formula  space group  functional  total magnetic moment per atom [μ_B/atom]
C₁₀H₆CuN₄NiS₄  P4₂/mmc  r²SCAN+rVV10  0.00
Sc4Mg3In  I4/mmm  r2SCAN  0.00
NaLi₂PuCl₈  P-1  r²SCAN+rVV10  0.25
Y12Ni6Zn  Im-3  r2SCAN  0.10
Sr₃Co₄Ga₄  I-43m  r2SCAN  0.00
MnRuGe₄  I4/mcm  r2SCAN  0.00
NiSbF5  P-1  r²SCAN+U  0.00
AgCd(SO₄)₂  C2/m  r2SCAN  0.00